First-principles data

- Ga$_3$AlPBi$_3$ in #38: PBEsol (remark: without LO-TO splitting) top optical phonon 312 cm-1